We ran r2SCAN with HSE06 band edges on CdS (10-10) contacted by α-FeSi$_2$ (remark: this method failed a lab check: a barrier's change between two contacts on one III–V crystal; this method failed a lab check: a barrier's change between two nitrides or other such compounds on Si or Ge) and found that its n-SBH is 0.25 eV and its p-SBH is 1.91 eV.

When P21/c MoO2(10-1) on I-42d AgAlTe2(101) is calculated with r2SCAN+rVV10, the closest atomic contact across the interface is 1.78 Å and the dipole potential step across the interface is -0.45 eV.